Formula; Space group; System; Functional; Remark; Result
ordered Mg₀.₂₅Zn₀.₇₅Se; P-43m, cubic; Sb replacing Se (SbSe), an ordered alloy; DD-RSH-CAM; this method missed its lab check on levels; "zero-phonon line for electron capture in charge state 0 1.70 eV; E_rel (e⁻ capture at q = 0) 0.54 eV; mean energy of the phonons coupled to electron capture by a center of charge 0 27 meV; lower bound on the HR factor for electron capture at charge 0 20.2; classical electron capture barrier ΔE_b (initial charge 0) 0.63 eV; peak photon energy emitted if electron capture by the 0 charge state is radiative 1.16 eV"
Ge-H bond cleavage in GeH₂(SiH₃)-H (a cluster model of SiGe) by F⁻ in aqueous solution; -; 3 further explicit waters, etchant at 1 mol/L, direct path with no adduct; r2SCAN-D4/SMD//B3LYP-D4; "this method missed its lab check; ωB97M-V's barriers for Ge and SiGe are far above those from measured etch rates"; decadic logarithm of the Eyring–Polanyi rate per bond in s⁻¹ at 25 °C with etchant at 1 mol dm⁻³ -13.8